Relaxed structures from a DFT study of these cases:
- Mo in place of one Al atom in the top plane of the Al/Ru-terminated RuAl(110) surface
- Mo in place of one Al atom 2.1 Å below the Al/Ru-terminated RuAl(110) surface
- Mo in place of one Al atom 4.2 Å below the Al/Ru-terminated RuAl(110) surface

They can include metastable forms, forms that only their symmetry keeps from distorting, and reference structures, such as a clean host or a free molecule. Many lattices were held, and may come from another functional. Learned potentials proposed many of the starting structures, and made any amorphous part.

A slab (35 Al, 1 Mo and 36 Ru atoms), relaxed in rev-vdW-DF2 with the first 24 atoms held:
72
Lattice="8.9748 0 0 -2.9916 8.4615 0 0 0 24.1" pbc="T T F"
Ru 4.487 0 5.5
Al 1.994 0.705 5.5
Ru -0.499 1.41 5.5
Al 5.983 2.115 5.5
Ru 3.49 2.821 5.5
Al 0.997 3.526 5.5
Ru -1.496 4.231 5.5
Al 4.986 4.936 5.5
Ru 2.493 5.641 5.5
Al 0 6.346 5.5
Ru -2.493 7.051 5.5
Al 3.989 7.756 5.5
Al 0 0 7.615
Ru 6.482 0.705 7.615
Al 3.989 1.41 7.615
Ru 1.496 2.115 7.615
Al -0.997 2.821 7.615
Ru 5.485 3.526 7.615
Al 2.992 4.231 7.615
Ru 0.499 4.936 7.615
Al -1.994 5.641 7.615
Ru 4.487 6.346 7.615
Al 1.994 7.051 7.615
Ru -0.499 7.756 7.615
Ru 4.489 -0.001 9.724
Al 1.993 0.703 9.709
Ru 8.475 1.409 9.725
Al 5.985 2.115 9.713
Ru 3.49 2.82 9.714
Al 0.996 3.526 9.713
Ru -1.495 4.232 9.725
Al 4.987 4.938 9.709
Ru 2.492 5.642 9.725
Al 0 6.347 9.718
Ru -2.493 7.051 9.724
Al 3.989 7.756 9.718
Ru 6.47 0.705 11.838
Al 3.984 1.438 11.823
Ru 1.491 2.107 11.825
Al -0.997 2.82 11.846
Ru 5.49 3.534 11.825
Al 2.996 4.202 11.824
Ru 0.511 4.936 11.838
Al -1.989 5.648 11.843
Ru 4.479 6.331 11.839
Al 1.994 7.051 11.838
Ru -0.49 7.772 11.838
Al 5.977 8.454 11.843
Al 1.982 0.722 13.936
Al 5.978 2.136 13.925
Al 1.002 3.505 13.926
Al 4.998 4.918 13.936
Al -0.014 6.344 13.92
Al 4.003 7.758 13.92
Ru 4.486 0.003 13.968
Ru 8.465 1.406 13.951
Ru 3.49 2.82 13.967
Ru -1.485 4.235 13.951
Ru 2.494 5.638 13.969
Ru -2.493 7.051 13.956
Ru 6.441 0.698 16.038
Ru 0.539 4.944 16.039
Ru 4.462 6.337 16.039
Mo 1.994 7.051 16.011
Ru -0.473 7.765 16.039
Al 8.962 0.007 16.066
Ru 1.493 2.125 16.051
Al -0.997 2.821 16.067
Ru 5.486 3.516 16.051
Al -1.981 5.634 16.066
Al 3.973 1.423 16.15
Al 3.007 4.218 16.151

A slab (35 Al, 1 Mo and 36 Ru atoms), relaxed in rev-vdW-DF2 with the first 24 atoms held:
72
Lattice="8.9748 0 0 -2.9916 8.4615 0 0 0 24.1" pbc="T T F"
Ru 4.487 0 5.5
Al 1.994 0.705 5.5
Ru -0.499 1.41 5.5
Al 5.983 2.115 5.5
Ru 3.49 2.821 5.5
Al 0.997 3.526 5.5
Ru -1.496 4.231 5.5
Al 4.986 4.936 5.5
Ru 2.493 5.641 5.5
Al 0 6.346 5.5
Ru -2.493 7.051 5.5
Al 3.989 7.756 5.5
Al 0 0 7.615
Ru 6.482 0.705 7.615
Al 3.989 1.41 7.615
Ru 1.496 2.115 7.615
Al -0.997 2.821 7.615
Ru 5.485 3.526 7.615
Al 2.992 4.231 7.615
Ru 0.499 4.936 7.615
Al -1.994 5.641 7.615
Ru 4.487 6.346 7.615
Al 1.994 7.051 7.615
Ru -0.499 7.756 7.615
Ru 4.491 0.002 9.728
Al 1.997 0.702 9.713
Ru 8.473 1.409 9.725
Al 5.981 2.121 9.706
Ru 3.489 2.821 9.723
Al 0.997 3.526 9.713
Ru -1.495 4.231 9.723
Al 4.988 4.93 9.705
Ru 2.496 5.642 9.725
Al -0.003 6.349 9.713
Ru 6.478 7.05 9.728
Al 3.989 7.756 9.711
Al 0.001 0 11.836
Ru 6.48 0.706 11.834
Al 3.981 1.412 11.837
Ru 1.487 2.114 11.832
Al -0.997 2.825 11.836
Ru 5.484 3.526 11.839
Al 2.991 4.226 11.836
Ru 0.507 4.937 11.832
Al -1.987 5.639 11.837
Ru 4.488 6.345 11.834
Al 1.993 7.051 11.836
Ru -0.499 7.756 11.845
Al 1.979 0.72 13.936
Al 5.977 2.119 13.946
Ru 3.491 2.822 13.938
Al 0.997 3.525 13.936
Ru 7.477 4.228 13.937
Al 4.992 4.931 13.946
Al 0.015 6.33 13.936
Ru -0.497 1.413 13.957
Ru 2.491 5.637 13.957
Ru -2.482 7.056 13.955
Mo 3.989 7.756 14.034
Ru 1.485 8.456 13.955
Ru 1.473 2.106 16.033
Ru 5.484 3.525 16.022
Ru 0.52 4.944 16.033
Ru -0.499 7.756 16.014
Ru 6.474 0.731 16.072
Al 3.966 1.426 16.065
Al -0.997 2.851 16.073
Al 2.991 4.2 16.073
Al -1.973 5.624 16.064
Ru 4.495 6.319 16.072
Al 1.994 7.057 16.126
Al 5.982 8.455 16.125

A slab (35 Al, 1 Mo and 36 Ru atoms), relaxed in rev-vdW-DF2 with the first 24 atoms held:
72
Lattice="8.9748 0 0 -2.9916 8.4615 0 0 0 24.1" pbc="T T F"
Ru 4.487 0 5.5
Al 1.994 0.705 5.5
Ru -0.499 1.41 5.5
Al 5.983 2.115 5.5
Ru 3.49 2.821 5.5
Al 0.997 3.526 5.5
Ru -1.496 4.231 5.5
Al 4.986 4.936 5.5
Ru 2.493 5.641 5.5
Al 0 6.346 5.5
Ru -2.493 7.051 5.5
Al 3.989 7.756 5.5
Al 0 0 7.615
Ru 6.482 0.705 7.615
Al 3.989 1.41 7.615
Ru 1.496 2.115 7.615
Al -0.997 2.821 7.615
Ru 5.485 3.526 7.615
Al 2.992 4.231 7.615
Ru 0.499 4.936 7.615
Al -1.994 5.641 7.615
Ru 4.487 6.346 7.615
Al 1.994 7.051 7.615
Ru -0.499 7.756 7.615
Ru 4.487 0 9.725
Al 1.993 0.698 9.714
Ru -0.493 1.41 9.73
Al 5.992 2.113 9.713
Ru 3.493 2.813 9.723
Al 0.99 3.523 9.71
Ru -1.496 4.231 9.74
Al 4.993 4.939 9.71
Ru 2.49 5.649 9.723
Al -0.009 6.349 9.713
Ru 6.476 7.052 9.73
Al 3.99 7.763 9.713
Al 0 0 11.849
Ru 6.483 0.706 11.844
Ru 1.498 2.108 11.847
Al -0.984 2.809 11.848
Ru 5.493 3.522 11.846
Mo 2.991 4.231 11.847
Ru 0.49 4.94 11.846
Al 6.966 5.653 11.848
Ru 4.485 6.355 11.847
Ru -0.5 7.756 11.844
Al 3.996 1.397 11.854
Al 1.987 7.065 11.854
Ru -1.496 4.231 13.94
Ru 4.487 0.001 13.967
Al 1.995 0.691 13.959
Ru -0.488 1.412 13.951
Al 5.995 2.109 13.956
Ru 3.491 2.816 13.964
Al 0.986 3.526 13.964
Al 4.996 4.937 13.965
Ru 2.491 5.647 13.965
Al -0.012 6.354 13.956
Ru 6.471 7.051 13.951
Al 3.988 7.772 13.96
Ru 1.504 2.12 16.047
Ru 4.479 6.343 16.048
Al 0 0 16.068
Ru 6.484 0.715 16.06
Al 3.988 1.391 16.111
Al -0.997 2.831 16.056
Ru 5.47 3.516 16.051
Al 2.992 4.231 16.099
Ru 0.514 4.948 16.051
Al 6.981 5.633 16.056
Al 1.995 7.074 16.111
Ru -0.501 7.749 16.059
